r²SCAN run on Sc5Co4Ag [#123] finished: mean Bader charge (Sc) = 1.43 e, mean Bader charge (Co) = -1.50 e, mean Bader charge (Ag) = -1.17 e
r²SCAN run on VFe4Ge [#12] finished: resistivity times mean free path along worst axis = 18.5 ×10⁻¹⁶ Ω m², spin polarisation of current = 43 %
r2SCAN+rVV10 run on K2PbZnCl6 [#148] finished: electron density of states mass = 1.0 m_e, effective density of conduction states at 300 K = 2.6e+19 per cm³, distance to the next conduction band = 1.21 eV, hole mass = 1.1 m_e, hole density of states mass = 2.6 m_e, effective density of valence states at 300 K = 1e+20 per cm³
r²SCAN run on GeF3 [#225] finished: mean Bader charge (Ge) = 2.25 e, mean Bader charge (F) = -0.75 e
r²SCAN run on Zn3(BO3)2 [P-1] finished: elastic constant (C45) = -14.6 GPa, elastic constant (C46) = -2.1 GPa, elastic constant (C56) = 0.2 GPa
r2SCAN+U+rVV10 run on VF3·3H2O [#160] finished: mean Bader basin volume (V) = 7.8 Å³, mean Bader basin volume (O) = 16.6 Å³, mean Bader basin volume (H) = 1.4 Å³, mean Bader basin volume (F) = 15.3 Å³
r²SCAN run on LaNiBC [P4/nmm] finished: energy of formation = -0.40 eV per atom
r²SCAN run on K3HoSi2O7 [P63/mcm] finished: electrons per atom (filled shells, K 3p) = 6.0, band centre from the valence band top (filled shells, K 3p) = -12.00 eV, electrons per atom (filled shells, Ho 5d) = 1.3, band centre from the valence band top (filled shells, Ho 5d) = -2.74 eV, electrons per atom (filled shells, Si 3p) = 0.9, band centre from the valence band top (filled shells, Si 3p) = -3.70 eV
HSE run on CuScSnS3 [#11] finished: calculated band gap = 1.79 eV
r²SCAN run on RhPt3B [#71] finished: colour CIELAB (L*) = 82, colour CIELAB (a*) = 1, colour CIELAB (b*) = 8, colour CIELAB (C*) = 8
r²SCAN run on Sr2Ca2P2O [I4/mmm] finished: mean electron mass = 0.31 electron masses
r²SCAN run on NaAcMo2O8 [I-4] finished: r2SCAN gap without the coupling = 4.11 eV